Task: estimate the r²SCAN result for an O vacancy near the interface of HfSiO4 on Si(001) (1.2 Å into the amorphous HfSiO4 from interface 2, the lower (001) face of Si against HfSiO4, at a site bonded to 1 Hf + 1 Si) (remark: one site in one model; shallow levels aren't counted).
Answer: stable charge across the gap of Si 0.00 e

Task: estimate the HSE06 result for a Si-site vacancy with 2 H atoms added, near the interface of SiO2 on (001) Si (model 2) (d_int = 2.7 Å (in Si, from interface #1)) (remark: one site in one model; shallow levels aren't counted).
Answer: stable charge across the gap of Si 0.00 e

Task: estimate the HSE06 result for a Si dangling bond (backed by three Si, a centre of the Pb family) with added Br near the interface of Si4O5N2 on Si(001) (0.9 Å into the Si from interface 1) (remark: one site in one model; shallow levels aren't counted; a lower structure may be missing).
Answer: stable charge across the gap of Si 0.00 e